DFT results

Crystal & Symmetry & Case & Method & Remark & Result \\
\hline
monoclinic SnPb₅S₃Te₂Se & Cm, no. 8 & - & LDA & doubtful: it includes the strain energy of another functional's geometry & formation energy -0.4 eV/atom \\
tetragonal V₂Al & I4/mmm, no. 139 & neutral boron in an interstitial position, aluminum-rich, 27 atoms/cell & SCAN+rVV10 & doubtful: it includes the strain energy of another functional's geometry & formation energy 0.7 eV \\